First-principles data

At the r²SCAN+D4 level, the (311) surface of cuprite (copper(I) oxide) (6.4-Å-thick slab) (remark: doubtful: it includes the strain energy of another functional's geometry) shows a surface energy σ of 1.13 J/m2.

At the HSE12s level, a neutral interstitial N atom in Hf5NiSb3 (space group P63/mcm, No. 193) (36-atom supercell) shows an electronic density of states near the Fermi level (within about 0.4 eV) of 0.454 states/eV per atom.

According to HSE06, a (110)-oriented PbYb surface (space group P4/mmm, No. 123) (7.5-Å-thick slab) (remark: doubtful) has an electronic density of states near the Fermi level (within about 0.2 eV) of 0.675 states/eV per atom.

At the r²SCAN+rVV10 level, a (001)-oriented NbPtSi surface (space group Pnma, No. 62) (14.7-Å-thick slab) shows an electron work function of 4.61 eV.

According to SCAN, Cu2SiSeTe2 (space group Cmc21) (remark: doubtful: it includes the strain energy of another functional's geometry) has an enthalpy of formation of -0.13 eV atom⁻¹.

According to r²SCAN+D3(BJ)-ATM, a (11-20)-oriented Ba2MgSn6 surface (space group P-3m1, No. 164) (13.9-Å-thick slab) has an electronic density of states near the Fermi level (within about 0.2 eV) of 0.393 states/eV per atom.

According to mBEEF, the (10-10) surface of Mg4Rh2Ag3 (space group P-3m1) (11.5 Å film) (remark: doubtful: it includes the strain energy of another functional's geometry) has a surface energy σ of 1.40 J/m2.

At the HSE06 level, a neutral missing N atom (site 1 of 3) in Mo5N3W (space group P3m1, No. 156) (36-atom supercell) shows an electronic density of states near the Fermi level (within about 0.4 eV) of 0.458 states/eV per atom.

According to HSE06, a (100)-oriented AuCu3 surface (space group I4/mmm, No. 139) (5.6-Å-thick slab) (remark: doubtful: it includes the strain energy of another functional's geometry) has a surface energy σ of 1.28 J/m2.

According to mBEEF, a (100)-oriented ThCr2Si2-type Co2Si2Sr surface (space group I4/mmm, No. 139) (7.8-Å-thick slab) has an electron work function of 3.90 eV.

According to HSEsol, a (110)-oriented CuLa2NiPd surface (space group P21/m, No. 11) (14.1-Å-thick slab) has an electronic density of states near the Fermi level (within about 0.2 eV) of 0.552 states/eV per atom.

At the LDA level, a (010)-oriented GaIr3Zn2 surface (space group Cmmm, No. 65) (6.4-Å-thick slab) shows an electronic density of states near the Fermi level (within about 0.2 eV) of 0.807 states/eV per atom.

At the SCAN+rVV10 level, neutral antisite Rh on the Sb sublattice (4-fold site) in GeRh4Sb3Sr2 (space group P-4m2, No. 115) (relative to the pure elements, supercell of 30 atoms) (remark: doubtful: it includes the strain energy of another functional's geometry) shows an energy of formation of 1.50 eV.

According to PBEsol, a Ca atom occupying a Ba lattice site in As2BaMgSn (space group Cc, No. 9) (1 of 6 replaced) has an electronic density of states near the Fermi level (within about 0.4 eV) of 0.149 states/eV per atom.

Experimentally, undoped CdTe (phase not stated) has a band gap of 1.5 eV (rounded value). According to r²SCAN0, a vanadium atom occupying a Cd lattice site in cinnabar-phase cadmium telluride (1 of 12 replaced) has a calculated largest spacing between adjacent energy levels near the Fermi level of 2.126 eV, a calculated energy separation between the highest filled and lowest empty states of 2.126 eV, a total magnetization of the cell of 3 μB and a largest local spin magnetic moment μ_spin of 2.704 μB.

According to r²SCAN, a S atom occupying an O lattice site (6-fold site) in Li7O6Ta (space group R3, No. 146) (1 of 24 replaced) has a substitution energy of 3.31 eV.

When LaGaO3 (Pnma) is measured, the band gap is 4.4 eV (orthorhombic perovskite). According to vdW-DF-cx, orthorhombic lanthanum gallate (space group Pnma, No. 62) has a calculated largest spacing between adjacent energy levels near the Fermi level of 3.677 eV and a calculated energy separation between the highest filled and lowest empty states of 3.677 eV.

At the r²SCAN level, Ti2Mn3PdCd2 (space group Fmmm) (remark: doubtful) shows an average volume per atom of 16.6 Å3/atom.

According to r²SCAN, a neutral Pt vacancy in Y2PtGa8 (space group P4/mmm) (44-atom cell) has an electronic density of states near the Fermi level (within about 0.4 eV) of 0.341 states/eV per atom.

According to optB86b-vdW, the (010) surface of CuNiSbS3 (space group P212121) (11.1 Å film) has an ionization energy of 5.28 eV.

According to LDA, Al2NbNiRu2 (space group Amm2, No. 38) has an electronic density of states near the Fermi level (within about 0.2 eV) of 0.632 states/eV per atom.

According to r²SCAN+rVV10, a (010)-oriented Mo2Ta3W2 surface (space group P-1, No. 2) (11.9-Å-thick slab) has a calculated energy gap of 0.00 eV.

According to PBEsol, Ge4Mo2Si2W (space group Fmm2, No. 42) has an average volume per atom of 14.3 Å3/atom.

According to HSEsol, Nb2Si6W (space group C222, No. 21) has an electronic density of states near the Fermi level (within about 0.4 eV) of 0.217 states/eV per atom, a modulus of rigidity (Hill average) of 174.3 GPa, a VRH Young's modulus of 412.4 GPa, a Poisson's ratio from the Hill-averaged bulk and shear moduli of 0.183, a longitudinal wave velocity of the polycrystalline aggregate of 7.907 km s⁻¹ and a polycrystalline shear wave velocity of 4.925 km s⁻¹.

According to r²SCAN, Hf2GeN (space group P63/mmc) has a lattice parameter a of 3.243 angstrom and a c lattice constant of 13.33 angstrom.

At the GW (G₀W₀@PBE) level, ordered Li2Te0.75S0.25 (space group Pm-3m, No. 221) shows a calculated energy gap of 3.59 eV.

At the HSE06 level, AgAuSn2Sb2 (space group P-4m2) shows a modulus of rigidity (Hill average) of 3.58 GPa, a VRH Young's modulus of 10.54 GPa, an excess enthalpy over a mechanical mixture of F-43m AgSnSb and F-43m AuSnSb of -0.667 meV atom⁻¹, a Poisson's ratio from the Hill-averaged bulk and shear moduli of 0.472, a longitudinal wave velocity of the polycrystalline aggregate of 2.849 km s⁻¹ and a polycrystalline shear wave velocity of 0.658 km s⁻¹.

According to r²SCAN, the (100) surface of CaRuCoAs2 (space group I-4m2) (7.9 Å film) (remark: doubtful: it includes the strain energy of another functional's geometry) has a surface energy σ of 1.31 J/m2.

At the PBEsol level, C2IKN2 (space group C2/m, No. 12) shows a calculated largest spacing between adjacent energy levels near the Fermi level of 4.326 eV and a calculated energy separation between the highest filled and lowest empty states of 4.326 eV.

According to HSE06, a (100)-oriented AlAs3Ga2 surface (space group C2, No. 5) (12.0-Å-thick slab) has a calculated energy gap of 1.59 eV.

At the r²SCAN level, a (100)-oriented K2PtSb2 surface (space group Cmcm, No. 63) (10.3-Å-thick slab) shows an electron work function of 3.15 eV.

When undoped Cu2MgS4Si (orthorhombic, Pmn21) is measured, the band gap is 3.2 eV. According to M08-SO, a Cl atom occupying a S lattice site (site 2 of 3) in wurtzite-stannite Cu2MgS4Si (1 of 16 replaced) has a calculated largest spacing between adjacent energy levels near the Fermi level of 3.530 eV, a calculated energy separation between the highest filled and lowest empty states of 3.530 eV, a total magnetization of the cell of 1 μB and a largest local spin magnetic moment μ_spin of 0.308 μB.